Simulation summary

We ran PBE on trigonal Pb4Si3C [P3m1] and found that its volume is 28 Å³ per atom.
When tetragonal Zn2CdAs2 [P-42m] is calculated with PBEsol, the volume is 22 Å³ per atom.